Simulation summary

LDA predicts that a nanosheet of GeSe (-3% in-plane biaxial strain) has an electron affinity (EA) of 3.54 eV.
PBE predicts that a nanosheet of MoS₆W₂ has an electron affinity (EA) of 4.09 eV.
rVV10 gives a sheet of W2Te3S (remark: doubtful) an electron affinity (EA) of 3.93 eV.
PBE+D3 predicts that a nanosheet of ordered As₂S₁.₅Se₁.₅ (+2% in-plane biaxial strain) (remark: doubtful) has an electron affinity (EA) of 4.60 eV.
PBE gives a nanosheet of ordered WSe₁.₅Te₀.₅ (-1% in-plane biaxial strain) (remark: doubtful) an electron affinity (EA) of 3.68 eV.
PBE predicts that a sheet of BiTeCl (+1.6% uniaxial strain along a shortest lattice vector, other dimensions held) (remark: doubtful) has an electron affinity (EA) of 4.07 eV.
PBE gives a nanosheet of Hf₃S₄Se₂ (uniaxially strained in-plane by +0.5%, normal to a shortest lattice vector) an electron affinity (EA) of 5.01 eV.
LDA predicts that a nanosheet of Bi₂S₃ (-2% in-plane biaxial strain) has an electron affinity (EA) of 5.24 eV.
RPBE predicts that a sheet of HfS2 (-1% uniaxial strain along a shortest lattice vector) has an electron affinity (EA) of 5.01 eV.
HSE03 predicts that a nanosheet of GaInS₃ (remark: doubtful) has an electron affinity (EA) of 5.78 eV.
r2SCAN predicts that a nanosheet of Cl₃Sc has an electron affinity (EA) of 4.23 eV.
revPBE gives a sheet of Zr2SnPtS8 an electron affinity (EA) of 5.31 eV.